With r2SCAN meta-GGA, we obtain for Zn5SeTe4 in I-4m2 a hole mass (harmonic mean over directions) of 0.251 m_e.

Calculations on CaOF in C2/m, monoclinic with N12 (remark: doubtful) yield a hole mass (harmonic mean over directions) of 8.038 m_e.